Compound, Space group, System, Method, Remark, Result
SrBa2O3, "Immm, No. 71", -, r²SCAN, -, specific heat c_v at 298 K 0.338 J/g·K
sarcopside Fe3P2O8, -, temperature: 300 K, r²SCAN+U, -, frequency at 50% cumulative lattice thermal conductivity for 100 nm grains 76 cm-1; frequency at 90% cumulative lattice thermal conductivity for 100 nm grains 189 cm-1
TiZrO4, "P2/c, No. 13", -, r²SCAN, -, one-dimensional rms displacement of Zr atoms at 0 K 0.033 Å; one-dimensional rms displacement of Ti atoms at 0 K 0.037 Å; one-dimensional rms displacement of O atoms at 0 K 0.053 Å
Sc4AsTe3, "Cmmm, No. 65", -, PBEsol + SOC, -, phonon energy at 50% accumulation of the 77 K electrical resistivity 11 meV
InBiS3, "P21/m, No. 11", p-type transport, r²SCAN + SOC, "The undoped crystal's own electrons and holes change the coefficient by 10 μV/K or more up to 10¹⁸ per cm³ at 900 K, and the second set's often at heavier doping and lower temperature too. Those values hang on the gap, and on giving electrons and holes the same relaxation time. r2SCAN usually makes a gap too narrow. HSE06 gives these bands a gap of 1.39 eV", S at carrier concentration 1e+18 cm⁻³ and T = 600 K 727 μV K⁻¹; S at carrier concentration 1e+19 cm⁻³ and T = 600 K 529 μV K⁻¹; S at carrier concentration 1e+20 cm⁻³ and T = 600 K 331 μV K⁻¹; S at carrier concentration 1e+21 cm⁻³ and T = 600 K 138 μV K⁻¹
VLaN3, "P1, No. 1", -, r²SCAN, signs depend on the cell's orientation, EO coefficient r33 -8.94 pm/V; EO coefficient r51 -4.29 pm/V; EO coefficient r11 3.44 pm/V; EO coefficient r13 -3.21 pm/V; EO coefficient r22 2.99 pm/V; EO coefficient r32 -2.08 pm/V
SnGaCuS4, "I-4, No. 82", -, r²SCAN, without LO-TO splitting, highest phonon wavenumber at q = 0 (without LO–TO splitting) 351 cm-1
BaAu2SnSeS3, P1, electrons, HSE06 + SOC, -, largest ratio of power factor to scattering time at 300 K with a thermopower of at least 100 μV/K in magnitude 2.5 ×10¹⁰ W/(m K² s); largest ratio of power factor to scattering time at 600 K with a thermopower of at least 100 μV/K in magnitude 8.1 ×10¹⁰ W/(m K² s)
BiP3O9, C2221, -, r²SCAN, has imaginary modes, frequency of the most unstable phonon mode -33 cm-1; maximum phonon frequency 1357 cm-1; highest long-wavelength LO phonon frequency ω_LO 1352 cm-1
In5S5Br, Pmn21, -, r²SCAN, without LO-TO splitting, highest phonon wavenumber at q = 0 (without LO–TO splitting) 328 cm-1
Al5C3N, "P63mc, No. 186", -, r²SCAN, -, maximum phonon frequency 908 cm-1; highest long-wavelength LO phonon frequency ω_LO 898 cm-1; phonon band center 484 cm-1; Debye temperature from the mean phonon frequency 929 K; widest phononic band gap 30 cm-1; zero-point energy 90.1 meV atom⁻¹
AlScSr2O5, "Cmc21, No. 36", -, r²SCAN, -, P_s 49.8 μC/cm2; ferroelectric switching barrier (upper bound) 175 meV atom⁻¹; upper limit on the depth of the polar energy well 175 meV atom⁻¹; intrinsic coercive field E_c (upper bound) 98.6 MV/cm; nonpolar reference energy per atom above the polar state 175 meV atom⁻¹
Na2Sb2C2O4F6, "C2/c, No. 15", p-type transport, HSE06 + SOC, -, S at carrier concentration 1e+18 cm⁻³ and T = 300 K 666 μV K⁻¹; S at carrier concentration 1e+19 cm⁻³ and T = 300 K 468 μV K⁻¹; S at carrier concentration 1e+20 cm⁻³ and T = 300 K 270 μV K⁻¹; S at carrier concentration 1e+21 cm⁻³ and T = 300 K 88 μV K⁻¹
BiSeBr, Pnma, -, r²SCAN+rVV10 and r²SCAN, -, electron Fröhlich coupling constant 1.58; conduction-band polaron binding energy 25 meV; polaron effective mass m*_p (electron) 0.45 m0; Fröhlich α (holes) 2.35; hole-polaron binding energy E_b 38 meV; hole effective mass including the polaron correction 1.2 m0
Cr2PtO8, "C2/m, No. 12", -, HSE06, -, high-frequency dielectric constant ε_∞ 5.46; refractive index n 2.34; birefringence magnitude 0.525; normal-incidence reflectivity from ε_∞ 0.161; electronic polarisability 19.7 Å³ per formula unit
Sc3OsC4, C2/m, -, HSE06 + SOC, -, undoped thermopower S at 300 K with relaxation time inversely proportional to the DOS -15 μV K⁻¹; undoped thermopower S at 600 K with relaxation time inversely proportional to the DOS -9 μV K⁻¹; undoped thermopower S at 900 K with relaxation time inversely proportional to the DOS 4 μV K⁻¹